| formula | case | functional | remark | result |
|---|---|---|---|---|
| fully OH-functionalized Si(111), one OH per top-layer atom | O atom (in Cl2MoO2; bonded to Mo, and to 2 Si of the surface) of reacted MoO2Cl2 (split into Cl2MoO (on O) and O (on Si)), adsorbate coverage of 0.87 per nm² | HSE06 ΔSCF on r2SCAN+rVV10 geometries | its lab check passed, but had no case like this; an idealized termination; other products may be lower | core-level O 1s binding energy (from the vacuum level of the adsorbate-free surface, calibrated to one measured line) 536.12 eV |
| amorphous phase of In-Ga-Zn-O with 1:1:4 cation stoichiometry | Zn atom (bonded to 4 O at 1.96 to 2.07 Å), pristine, quenched model 6 | LAK on r2SCAN geometries | such values missed their lab check; a learned potential made the glass | quadrupole coupling C_Q of ⁶⁷Zn 13.7 MHz |
| an As vacancy near the interface of pseudomorphic In0.5Ga0.5P on GaAs(001) | 7.7 Å into the GaAs from interface 1, at a site bonded to 4 Ga | r2SCAN | one site in one model; a metastable level in HSE06; the defect moves or rebonds away from this site; not converged with the cell's size; the same calculation in HSE06 missed its lab check | transition level above valence band of GaAs (-1/-2) 0.75 eV; transition level above valence band of GaAs (-2/-3) 0.51 eV |
| complex of one nitrogen vacancy and 2 hydrogen atoms near the interface of Si3N4 on the polar surfaces of GaN | 1.5 Å into amorphous Si3N4 from interface 1 (Ga face, (0001), of GaN) | HISS | one site in one model; a metastable level in HSE06; the passivant doesn't stay bonded at the defect; the defect moves or rebonds away from this site; the same calculation in HSE06 missed its lab check | transition level above valence band of GaN (+3/+2) 2.35 eV |